Calculated properties

[harmonic transition-state theory on RPBE//rev-vdW-DF2] the reaction MoOCl4* + B* → MoOCl3* + BCl* on Mo(110) precovered with 23.2 B per nm², 1.12 nm² cell (remark: an adsorbed state may be short-lived; the barrier may be too high, as the path starts above the reactants' lowest state; DFT didn't follow the whole path): log10 of the forward rate constant in s⁻¹ (200 °C, per site at unit coverages) = -4.4, log10 of the forward rate constant in s⁻¹ (300 °C, per site at unit coverages) = -1.6, log10 of the forward rate constant in s⁻¹ (400 °C, per site at unit coverages) = 0.3
[r2SCAN+rVV10] Si(100) 2×1 with both atoms of every dimer bearing one H, etch step (*Si)2SiF2 + HF(g) + NH3(g) → (*Si)SiF3 + *SiH + NH3(g) (HF breaking the Si-Si back bond, with NH3 as the proton's relay; once the site has reacted with 1 HF), 1.18 nm² surface cell (remark: this method missed its lab check on barriers): activation barrier (from the adsorbed state) = 0.55 eV, transition-state energy (relative to the separated reactants) = -0.49 eV, reverse barrier (from the adsorbed products) = 1.04 eV
[DD-RSH-CAM] ordered Hf0.5Zr0.5O2 (Cmmm), tantalum interstitial defect (remark: a lower state may be missing; spin-orbit coupling matters here, and is left out; less sure for a partly filled d or f shell; a charge may not be stable; this method missed its lab check): transition level above valence band (+4/+3) = 4.09 eV, transition level below conduction band (+4/+3) = 2.36 eV, transition level above valence band (+3/+2) = 4.87 eV, transition level below conduction band (+3/+2) = 1.58 eV, transition level above valence band (+2/+1) = 4.98 eV, transition level below conduction band (+2/+1) = 1.47 eV
[transition-state theory on r2SCAN+rVV10] bare Ru(0001), reaction [C4H9S]* + HfCpCl3 → Cl* + [C4H9S]Hf(C5H5)Cl2 (HfCpCl3 = trichloro(cyclopentadienyl)hafnium) at a full inhibitor layer of butanethiol (bound by BuSH → C4H9S* + ½ H2; 5.7 per nm²), 1.57 nm² cell, gas at 10 Pa (remark: not checked against measurements; from a constrained structure, not a true saddle; the final products' energy is unknown; with estimated vibrations): log10 of the net rate per site in s⁻¹, ignoring competing reactions (150 °C) = -47.9, log10 of the net rate per site in s⁻¹, ignoring competing reactions (250 °C) = -39.2, log10 of the net rate per site in s⁻¹, ignoring competing reactions (350 °C) = -33.2
[ωB97M-V without VV10//ωB97X-D3(BJ)] gaseous Nb(NtBu)(NEt2), name: (tert-butylimido)(diethylamido)niobium (remark: a ground state's spin is unsure): dipole moment = 1.68 D
[r2SCAN+rVV10//rev-vdW-DF2] AlH(CH2CHCH2)* → AlH* + CH2CHCH2* on Al/Rh-terminated RhAl(110) (remark: this method puts whole depositions too far uphill): reaction energy (each species adsorbed separately) = -0.03 eV
[r2SCAN+rVV10] a-SiO2 with a surface OH coverage of 4.1 per nm², reaction O-H* + Mo(NMe2)4 → O-Mo(NMe2)3* + HNMe2 (Mo(NMe2)4 = tetrakis(dimethylamido)molybdenum) at a full inhibitor layer of (dimethylamino)trimethylsilane (bound by SiMe3(NMe2) + H* → SiC3H9* + C2H7N; 2.8 per nm²), less one molecule per cell,, 1.45 nm² supercell (remark: not checked against measurements; from a constrained structure, not a true saddle; its electronic state is in doubt; one patch of a glass that a learned potential made; the slab has a lower form): transition-state energy (relative to the separated reactants) = 0.25 eV, activation barrier (from the adsorbed state) = 0.95 eV
[optB88-vdW//rev-vdW-DF2] reaction SiHOH* → OH* + SiH* on Ru/Si-terminated CsCl-type RuSi(110) (remark: the same calculation in rev-vdW-DF2 missed its lab check): activation barrier from the adsorbed reactant = 0.97 eV